With r2SCAN, we obtain for Au2 Sn3 Y2 (Cmcm) a theoretical E_g of 0.00 eV.